Calculated properties

Q: What does SevenNet-l3i5 (machine-learned potential) give for intermetallic Co$_8$CuIrAl$_{10}$ (space group P2/m, monoclinic)?
A: The polycrystalline shear wave velocity is 3.270 km/s and the Debye temperature from elastic constants is 476.0 K.